Computed values

[r2SCAN+rVV10] MnFe2S4 (I-42m): formation energy = -0.65 eV atom⁻¹
[DFT (PBE)] SrHgGe (P6_3mc): formation energy = -0.51 eV atom⁻¹
[DFT (PBEsol)] KCuMnF6 (C2/c): formation energy = -2.23 eV atom⁻¹
[r2SCAN+rVV10] SrZnSi (P63/mmc): formation energy = -0.52 eV atom⁻¹
[r2SCAN meta-GGA] KAlP2S6 (Fdd2): formation energy = -0.80 eV atom⁻¹
[r2SCAN meta-GGA] 1201-type TlSr2CoO5: formation energy = -1.97 eV atom⁻¹
[PBE0] CdClF (P4/nmm): formation energy = -1.69 eV atom⁻¹
[DFT (PBE)] Eu2GdTaO6 (P2_1/c): formation energy = -3.12 eV atom⁻¹
[r2SCAN+rVV10] BaGa(BO3)F2 (P63/m): formation energy = -3.11 eV atom⁻¹
[HSE06 hybrid DFT] Li2SiO3 (Cmc21): formation energy = -2.63 eV atom⁻¹; vs measured: formation enthalpy -1648.1 kJ/mol (298 K)
[r2SCAN meta-GGA] ordered NaI0.5Cl1.5 (P6_3/mmc): formation energy = -1.44 eV atom⁻¹
[r2SCAN+rVV10] RbBaAlF6 (P6_3mc): formation energy = -3.91 eV atom⁻¹
[r2SCAN meta-GGA] U2TiO6 (C2/c): formation energy = -3.55 eV atom⁻¹
[r2SCAN+rVV10] Ag2MnSnSe4 (Pmn21): formation energy = -0.42 eV atom⁻¹
[r2SCAN+U] Cr2SbO6 (P21): formation energy = -2.02 eV atom⁻¹
[r2SCAN meta-GGA] SrZn2 (P42/mmc): formation energy = -0.25 eV atom⁻¹
[r2SCAN+rVV10] Cs2MoI6 (Amm2): formation energy = -0.98 eV atom⁻¹
[r2SCAN+rVV10] Na2AgLaO3 (P4/mmm): formation energy = -2.01 eV atom⁻¹
[DFT (PBE)] barium tellurite (P2_1/m): formation energy = -1.92 eV atom⁻¹
[r2SCAN+U] Ag3Ni2F7 (Imm2): formation energy = -1.68 eV atom⁻¹
[DFT (PBE)] Sc3Ir2Ga3 (P-6m2): formation energy = -0.80 eV atom⁻¹
[r2SCAN+U] PbMnSi2O6 (C2/c): formation energy = -2.57 eV atom⁻¹
[r2SCAN meta-GGA] Cs3Si2O3(OH)5 (Cm): formation energy = -1.97 eV atom⁻¹
[r2SCAN+U] Cs6Co4O11 (C2/m): formation energy = -1.30 eV atom⁻¹
[r2SCAN+U] Li2TiV2O6 (C2/m): formation energy = -2.67 eV atom⁻¹
[r2SCAN meta-GGA] NaLi2AlH6 (P2_1/c): formation energy = -0.30 eV atom⁻¹
[DFT (PBE)] PbBrF (P4/nmm): formation energy = -1.66 eV atom⁻¹
[r2SCAN meta-GGA] TiCu4In (F-43m): formation energy = -0.09 eV atom⁻¹
[r2SCAN+rVV10] AgAu2I3 (Cmc2_1): formation energy = -0.06 eV atom⁻¹
[DFT (PBE)] Na2MgGe (P63/mmc): formation energy = -0.16 eV atom⁻¹
[DFT (PBE)] Li2Ta3Ir2Al (I-42d): formation energy = -0.32 eV atom⁻¹
[r2SCAN meta-GGA] K2PtZn (P-3m1): formation energy = -0.17 eV atom⁻¹